formula; symmetry; theory; bandgap Eg (QSGW + vertex) [eV]; smallest direct gap in vertex-corrected quasiparticle self-consistent GW [eV]; experiment
tetragonal Li2PbZnO4; #82; QSGW with the vertex; 3.76; 3.76; -
ZnO; F-43m; QSGW with the vertex; 3.75; 3.75; band gap 3.27 eV (zinc blende)
rock-salt cesium hydride; #225; QSGW with the vertex; 4.58; 4.58; band gap 4.4 eV (at zero pressure)